Computed values

[r²SCAN] MgTiNi2Sb2 (space group I-42d): static k value = 25.8